Calculated properties

Calculations on BaGe3Mg5 (Cmcm, No. 63) with r2SCAN yield a shear modulus G of 33 GPa and a Young's modulus of 80 GPa.

Calculations on MoN8Ti7 (Fm-3m, No. 225) with r2SCAN yield a shear modulus G of 191 GPa and a Young's modulus of 474 GPa.

Calculations on C16GdNb15 (Im-3m, No. 229) with r2SCAN yield a shear modulus G of 204 GPa and a Young's modulus of 497 GPa.

Calculations on Ca7InKO42Sn6Te7 (P3, No. 143) with r2SCAN+rVV10 yield a shear modulus G of 50 GPa and a Young's modulus of 129 GPa.